Simulation summary

monoclinic hafnium(IV) oxide, carbon–lutetium defect pair (C_O–Lu_Hf), charge +2, at a 3-fold site of O, C1 symmetry, local vibrational mode: the highest of 2, mainly a stretch of O-C
functional: HSE06 at r²SCAN's lattice
remark: its lab check passed, but had no case like this
harmonic vibrational wavenumber: 1126 cm^-1

gaseous CoHF, name: fluorohydridocobalt
functional: ωB97X-D3(BJ)
harmonic vibrational frequency of mode 1 of 4 (ascending order): 374 cm^-1
harmonic vibrational frequency of mode 2 of 4 (ascending order): 378 cm^-1
harmonic vibrational frequency of mode 3 of 4 (ascending order): 646 cm^-1
harmonic vibrational frequency of mode 4 of 4 (ascending order): 1865 cm^-1

hydroxylated (101) face of α-cristobalite SiO2 with 4.9 OH nm⁻² present as single silanols, loss peak (mostly the O-H stretch of weakly hydrogen-bonded OH bonded to Si) in the infrared difference spectrum (after less before, reacting groups only, field normal to the surface, 20 cm-1 line width) of the step O-H* + GaMe3 → O-GaMe2* + CH4, 1.6 nm² cell
functional: r²SCAN+rVV10
remark: such values missed their lab check in r2SCAN+rVV10; the product may have lower forms
ω_harm: 3697 cm^-1

bare β-Si3N4(0001), band of the rock of CH3 bonded to N (mixed with the rock of CH3 bonded to C; the 3rd highest in wavenumber of 3 such; 3 modes per cell) at the reacting site after the step Hf(NEtMe)4 → Hf(NEtMe)3* + NEtMe*, 1.5 nm² cell
functional: rev-vdW-DF2
remark: such values missed their lab check in r2SCAN+rVV10; the product may have lower forms
harmonic vibrational frequency (intensity-weighted average): 1044 cm^-1

GaN(0001) with H2O on one quarter of the topmost Ga atoms and OH on all the others, band of the scissor of OH2 bonded to Ga (the higher in wavenumber of 2 such; one mode per cell), 1.0 nm² cell
functional: DFT (PBEsol)
remark: the slab has an unscreened polarization field
ω_harm: 1492 cm^-1

Si(001)-(2×1) slab with the remaining surface sites passivated by hydrogen, band of the umbrella of SiH3 bonded to Ge (2 modes per cell) at the reacting site after the step Si2H6(g) → SiH3* + SiH3* (at the two atoms of one dimer (bare Ge and bare Ge)), 2.4 nm² cell
functional: r²SCAN+rVV10
remark: the product may have lower forms
harmonic vibrational frequency (intensity-weighted average): 854 cm^-1
harmonic frequency with H replaced by D: 633 cm^-1

pristine (0001) facet of alpha-Al2O3, band of the Si-O stretch of O bonded to three Al and Si (mixed with the skeletal bend at Al bonded to six O; symmetric Al-O stretch of O bonded to three Al and Si; one mode per cell) at the reacting site after the step SiMe3(NMe2) → SiMe3* + NMe2*, 1.4 nm² cell
functional: rev-vdW-DF2
remark: such values missed their lab check in r2SCAN+rVV10; the product may have lower forms; less sure, as it couples to atoms that were held
ω_harm: 685 cm^-1

gaseous HfOI2, name: diiodooxohafnium
functional: ωB97X-D3(BJ)
harmonic vibrational frequency of mode 1 of 6 (ascending order): 8 cm^-1
harmonic vibrational frequency of mode 2 of 6 (ascending order): 50 cm^-1
harmonic vibrational frequency of mode 3 of 6 (ascending order): 158 cm^-1
harmonic vibrational frequency of mode 4 of 6 (ascending order): 183 cm^-1
harmonic vibrational frequency of mode 5 of 6 (ascending order): 253 cm^-1
harmonic vibrational frequency of mode 6 of 6 (ascending order): 971 cm^-1